{"formula": "reaction Mo(N(CH3)2)4(g) + 3 Zn(C2H5)2(g) → Mo(s) + 3 Zn(g) + HN(CH3)2(g) + 15/2 C2H4(g) + 3 HCN(g) + 7 H2(g)", "xc": "optB88-vdW//rev-vdW-DF2", "remark": "this method missed its lab check, putting depositions too far uphill", "electronic energy of reaction [eV]": 11.74, "Gibbs reaction energy at 200 °C, all gases at 1 bar each [eV]": -1.37, "Gibbs reaction energy at 300 °C, all gases at 1 bar each [eV]": -3.69, "Gibbs reaction energy at 400 °C, all gases at 1 bar each [eV]": -6.01}